DFT results

freestanding (011)-oriented HfO2 thin film 8 cation layers thick, cut from the ferroelectric orthorhombic Pca2_1 phase, c as the polar axis, uptake of 3 NH3 per surface in a 37 Å² cell | r2SCAN+rVV10 (remark: not checked against measurements) | cation-plane spacing d(1–2), numbered inwards from the face at the positive end of the polarisation: 1.509 Å | cation-plane spacing d(2–3), numbered inwards from the face at the positive end of the polarisation: 1.927 Å | cation-plane spacing d(3–4), numbered inwards from the face at the positive end of the polarisation: 1.743 Å | cation-plane spacing d(4–5), numbered inwards from the face at the positive end of the polarisation: 1.838 Å | cation-plane spacing d(5–6), numbered inwards from the face at the positive end of the polarisation: 1.747 Å | cation-plane spacing d(6–7), numbered inwards from the face at the positive end of the polarisation: 1.829 Å
free-standing (211) slab of antipolar orthorhombic (Pbca) ZrO2 with 2 cation layers, Miller indices referred to a 10.1 × 5.3 × 5.1 Å cell, clean surface | r2SCAN+rVV10 (remark: not checked against measurements; it may have no barrier to the lower form; only metastable) | interlayer spacing between cation layers 1 and 2 (numbered from the surface, averaged over both faces): 2.972 Å
freestanding (101)-oriented Hf0.5Zr0.5O2 thin film 8 cation layers thick, cut from the ferroelectric orthorhombic Pca2_1 phase, polar axis along c, alternating Hf and Zr planes, 1 H2O adsorbed per 37 Å² surface cell on each side | r2SCAN+rVV10 (remark: not checked against measurements; it may have no barrier to the lower form; only metastable) | cation-plane spacing d(1–2), numbered inwards from the face at the positive end of the polarisation: 1.506 Å | cation-plane spacing d(2–3), numbered inwards from the face at the positive end of the polarisation: 1.947 Å | cation-plane spacing d(3–4), numbered inwards from the face at the positive end of the polarisation: 1.789 Å | cation-plane spacing d(4–5), numbered inwards from the face at the positive end of the polarisation: 1.857 Å | cation-plane spacing d(5–6), numbered inwards from the face at the positive end of the polarisation: 1.837 Å | cation-plane spacing d(6–7), numbered inwards from the face at the positive end of the polarisation: 1.903 Å